Calculated properties

bare (100)-oriented silicon surface with asymmetric dimers in a primitive (2×2) pattern, C atom (bonded to H, 2 C and Hf; one of 5 alike) of intact adsorbed HfCp(NMe2)3, at a coverage of 0.85/nm² / r²SCAN+rVV10 (remark: partly dissociated, with a bond stretched by over 18%) / C–H bond length: 1.08 Å / bond distance R(C–C): 1.41 Å / C–Hf bond length: 2.57 Å / height h above the top non-H atom of the adsorbate-free slab: 4.2 Å
reaction Mo((CH3)3CN)2(HN(CH3)2)(N(CH3)2)(NH)* → Mo((CH3)3CN)2(N(CH3)2)(NH)* + HN(CH3)2* on Mo/N-terminated β-Mo2N(001) / rev-vdW-DF2 / length of the breaking Mo-N bond in the transition state: 2.91 Å / abs(ν_imag) at the TS, rigid slab: 66 cm⁻¹ / net atomic Bader charges summed over the adsorbate in the transition state: -1.58 e / zero-point energy correction to the forward activation energy: -0.03 eV
gas-phase dissociation SiEtCl3⁻ → SiEtCl2 + Cl⁻ / ωB97M-V//ωB97X-D3(BJ) (remark: not checked against measurements) / reaction energy for dissociation at 0 K: 1.54 eV
MoO(OH) adsorbed on Mo(321) / RPBE//rev-vdW-DF2 (remark: the same calculation in rev-vdW-DF2 missed its lab check) / formation energy relative to Mo(s), H2O(g) and H2(g): -2.03 eV
wurtzite AlN containing 41.7 at.% scandium relative to total cations, (0001) film, -2% biaxial strain, one Al28Sc20N48 SQS, single-domain / LDA (remark: not checked against measurements) / elastic constant C11: 306 GPa / elastic constant C12: 166 GPa / elastic constant C13: 148 GPa / elastic constant C33: 196 GPa / elastic constant C44: 87 GPa
clean TiN(100) surface, reaction RuO4 → RuO3* + O* at a full inhibitor layer of N,N-dimethylaniline (bound by PhNMe2 → C8H10N* + ½ H2; 2.2 per nm²), less one molecule per cell,, in-plane cell area 1.78 nm², pressure of the gas 10 Pa / transition-state theory on r²SCAN+rVV10 (remark: not checked against measurements; from a constrained structure, not a true saddle; its electronic state is in doubt; with estimated vibrations) / log10 of the reactive sticking coefficient at 250 °C: 0.0
amorphous mixed oxide of indium, gallium and zinc in the atomic proportions 1:3:6, O atom (bonded to 1 Ga and 2 Zn; 3.68 Å from the defect) at interstitial H (charge -1; as a hydroxyl; nearest metals Zn at 2.4 Å, Zn at 2.4 Å, Zn at 2.6 Å, Ga at 2.7 Å and Ga at 2.8 Å) / r2SCAN (remark: such values missed their lab check; a learned potential made the glass; metals trap two of the electrons, and in HSE06 such forms are almost never as stable as charge +1; includes a lasting rearrangement of the glass) / oxygen-17 quadrupolar coupling C_Q: 5.61 MHz / EFG asymmetry parameter η: 0.47
gas-phase ion-pair formation e⁻ + MgCl(OSiMe3) → MgCl⁻ + OSiMe3⁺ (rearranged) + e⁻ / ωB97M-V//ωB97X-D3(BJ) (remark: not checked against measurements) / thermodynamic energy threshold E_thr at 0 K: 9.28 eV
gas-phase dissociative ionization e⁻ + SnH(OMe)3 → Sn(OMe)3 + H⁺ + 2 e⁻ / ωB97M-V//ωB97X-D3(BJ) (remark: not checked against measurements) / thermodynamic energy threshold E_thr at 0 K: 16.44 eV
amorphous SiO2 with 4.1 OH/nm², reaction O-H* + HfCl4 → O-HfCl3* + HCl at a full inhibitor layer of dichlorodimethylsilane (bound by SiMe2Cl2 + H* → SiC2H6Cl* + HCl; 2.8 per nm²), less one molecule per cell,, 1.45 nm² supercell / r²SCAN+rVV10 (remark: one patch of a glass that a learned potential made; the slab has a lower form) / interatomic distance between the reacting hydrogen and chlorine atoms at the transition state: 1.38 Å / interatomic distance between the reacting hafnium and oxygen atoms at the transition state: 2.05 Å / interatomic distance between the reacting oxygen and hydrogen atoms at the transition state: 1.50 Å / interatomic distance between the reacting hafnium and chlorine atoms at the transition state: 2.83 Å
gaseous InEtCl2, name: dichloro(ethyl)indium / r²SCAN-D4//ωB97X-D3(BJ) (remark: not checked against measurements) / IP_vert: 9.76 eV / adiabatic IP: 9.06 eV / vertical electron affinity (VEA): 0.29 eV / adiabatic EA: 1.72 eV / vertical detachment energy (VDE) of the anion: 2.58 eV
[Cu(HO2)(H2O)4]⁺(aq) = [Cu(HO2)(OH)(H2O)3](aq) + H⁺(aq), ligand, in any protonation state: peroxide / PBE0-D3(BJ)/SMD//B3LYP-D4 with no outer waters and a literature proton hydration energy (remark: the same calculation in ωB97M-V/SMD missed its lab check; the method's mean absolute error on like measurements is 4.1 log units) / acid ionization constant (pK_a) at 25 °C: 9.8